Simulation summary

* Al1 N6 Sc2 Y3 (C2/m, no. 12), (010) slab, 14.7 Å film: HSE06 hybrid DFT theoretical E_gap 1.29 eV
* Nb2 Ti1 (I4/mmm, no. 139), (001) slab, 9.6 Å film: r2SCAN meta-GGA theoretical E_gap 0.00 eV